Calculated properties

reaction 4/3 AlH3(N(CH3)3)(g) + 2 MoOCl3(g) → Mo(s) + MoO2Cl2(g) + 4/3 AlCl3(g) + 4/3 N(CH3)3(g) + 2 H2(g) by CCSD(T) with measured sublimation enthalpies -> enthalpy change of the reaction at 298 K -4.76 eV
the reaction Ru(cymene)(chd)(g) + 2 CH3CH2OH(g) → Ru(s) + C6H6(g) + 2 CH3CHO(g) + 5 C2H4(g), chd: 1,3-cyclohexadiene, cymene: p-cymene by ωB97M-V with measured sublimation enthalpies (remark: this method missed its lab check) -> enthalpy change of the reaction at 298 K 3.27 eV